DFT results

A-La2O3, +1.6% isotropic strain within the (0001) plane by PBEsol -> theoretical minimum direct band gap 3.883 eV [observed: La2O3 (C-form, Ia-3): optical gap 5.6 eV (film, onset of strong absorption, UV absorption edge)]
brizziite (NaSbO3) by HSE06 -> theoretical minimum direct band gap 4.397 eV [observed: band gap 3.6 eV (ilmenite)]
ScAlN2 (R-3m), +2% biaxial strain in the (11-20) plane by vdW-DF-cx -> theoretical minimum direct band gap 2.539 eV
alpha-LiAlO2, -2.4% isotropic strain within the (0001) plane by GW (G₀W₀@PBEsol) -> theoretical minimum direct band gap 9.892 eV
BiOBr (Pnma), +1.5% biaxial strain in the (001) plane by HSEsol -> theoretical minimum direct band gap 3.779 eV [observed: unstrained BiOBr (P4/nmm): smallest direct gap 3.0 eV (293 K, optical absorption)]
trigonal LiCuB2C2 (P-3m1) by PBE -> theoretical minimum direct band gap 1.097 eV
MoSSe, 2D slab by PBEsol -> theoretical minimum direct band gap 1.705 eV
cubic perovskite CsPbBr3, +0.75% shear deformation between [001] and [110] by HSEsol -> theoretical minimum direct band gap 2.362 eV